Formula & Symmetry & System & Functional & Remark & Electron affinity (EA) [eV] & experiment \\
\hline
(11-20) Ga2NAs surface & P3m1, #156 & 7.3 Å thick & PBE+D3(BJ) & - & 4.43 & - \\
(010) ordered Mg0.5Zn0.5O surface & Pmc2_1, #26 & 17.0 Å thick & revPBE+D3(BJ) & - & 3.71 & - \\
Au4N3F3 & C2 & (100) surface, 9.0 Å film & DFT (r2SCAN) & - & 5.82 & - \\
(11-20) sodium bismuth sulfide surface & R-3m, #166 & 8.0 Å thick & DFT (LDA) & - & 3.26 & - \\
2H-tungsten telluride & - & nanosheet, layer number N = 1 & rev-vdW-DF2 & - & 3.78 & - \\
Ga2AlP3 & Imm2 & (100) surface, 7.7 Å film & HSE06@PBE & - & 3.96 & - \\
(001) monoclinic zirconium dioxide surface & - & 7.8 Å thick & DFT-PBEsol & - & 3.29 & ZrO2 (phase not stated): electron affinity 2.07 eV \\
(010) niobium(V) oxide surface & Pmmn, #59 & 12.9 Å thick & DFT (LDA) & - & 4.79 & Nb2O5 (phase not stated): electron affinity 4.25 eV (from conduction band minimum versus vacuum) \\
Pb3Bi2Sb4Te12 & - & nanosheet & DFT-PBEsol & - & 4.36 & - \\
Cs2SnBrCl5 & I4mm & (100) surface, 3.7 Å film & DFT-PBEsol & - & 4.00 & - \\
(010) GeSi5 surface & Imm2, #44 & H-terminated 11.6 Å slab & DFT-PBEsol & - & 3.72 & - \\
(0001) hexagonal gadolinium(III) chloride surface & - & 4.0 Å thick & DFT-PBEsol & - & 5.33 & - \\
rutile TiO2 & P42/mnm & (100) surface, 11.6 Å film & WC & - & 5.49 & TiO2 (rutile, P42/mnm): electron affinity 3.9 eV (approximate) \\
ordered WSe1.5S0.5 & Cm, #8 & nanosheet, layer count 2 & vdW-DF & doubtful & 3.92 & - \\
(010) cadmium metavanadate surface & C2/m, #12 & 5.4 Å thick & PBE+D2 & - & 4.87 & - \\
(11-20) Ga3AsSb2 surface & P3m1, #156 & 6.4 Å thick & r2SCAN+D4 & - & 4.55 & - \\
InGaN2 & P3m1 & (11-20) surface, 10.1 Å film & HSE06@PBE & - & 4.43 & - \\
Ge2Al2S5 & P-3m1, #164 & nanosheet, layer number N = 1 & rev-vdW-DF2 & - & 5.50 & - \\
(110) Cs2MoTlF6 surface & Fm-3m, #225 & 13.5 Å thick & DFT-PBE & - & 2.05 & - \\
(11-20) CaMg2Bi2 surface & P-3m1, #164 & 7.2 Å thick & DFT-PBE & - & 3.84 & - \\
Mo3S4Se2 & - & Te substituting for S (site 4 of 4) in a sheet, 1 in 12 & HSE06@PBE & doubtful & 3.40 & - \\
ordered Hf0.5Zr0.5S2 & C2/m, #12 & nanosheet, layer count 2 & revTPSS & - & 5.33 & - \\
(100) MgZn5O6 surface & C2, #5 & 14.5 Å thick & PBE+D3(BJ) & - & 4.78 & - \\
(11-20) In2AlSb3 surface & P3m1, #156 & 4.5 Å thick & DFT-PBEsol & - & 3.76 & - \\